Computed values

According to r²SCAN+rVV10, the etch step (*O)2(*SiF)SiF + HF(g) → (*O)2SiF2 + *SiHF (HF breaking the Si-Si dimer bond; O inserted in two of its back bonds) on Si(100)-(2×1), with one F on each dimer atom (1.18 nm² cell) (remark: this method missed its lab check on barriers) has an activation barrier (from the adsorbed state) of 1.59 eV, a transition-state energy (relative to the separated reactants) of 1.24 eV, a reverse barrier of 3.34 eV and an overall barrier (largest rise from any state to a later one) of 1.59 eV.
At the HSE06-D3(BJ)//r²SCAN+rVV10 level, the reaction O-SiMe2(NMe2)* + H → O-SiMe(NMe2)(CH2)* + H2 (hydrogen abstraction by a radical; following O-H* + SiMe2(NMe2)2 → O-SiMe2(NMe2)* + HNMe2; the grafted Si is bonded to one O of the surface) on α-cristobalite SiO₂(101) with 4.9 Q3 silanols (single Si-OH) per nm² (surface cell area 1.63 nm²) (remark: not checked against measurements) shows an activation barrier (from the adsorbed state) of 0.42 eV, a transition-state energy (relative to the separated reactants) of 0.36 eV, a reverse barrier (from the adsorbed products) of 0.40 eV and an overall barrier (largest rise from any state to a later one, desorption included) of 0.42 eV.
At the r²SCAN+rVV10 level, the reaction H* + H* → H2(g) (recombinative desorption) at two neighbouring top atoms (Ge-H and Ge-H) on H/Si(111) (surface cell area 1.15 nm²) (remark: this method missed its lab check on barriers) shows an activation barrier of 1.86 eV, a reverse barrier (from the adsorbed products) of 0.12 eV and an overall barrier (largest rise from any state to a later one, desorption included) of 1.86 eV.
At the HSE06-D3(BJ)//r²SCAN+rVV10 level, the etch step (*N)2(*NH)SiCl + H2O(g) → (*N)2(*NH)Si(OH) + HCl(g) (H2O replacing Cl) on β-Si₃N₄(0001) with Cl and NH coverages of 6.0 and 6.0 nm⁻² (1.50 nm² supercell) (remark: r2SCAN+rVV10 missed its lab check on barriers) shows an activation barrier (from the adsorbed state) of 1.42 eV, a transition-state energy (relative to the separated reactants) of 1.27 eV, a reverse barrier (from the adsorbed products) of 1.72 eV and an overall barrier (largest rise from any state to a later one, desorption included) of 1.42 eV.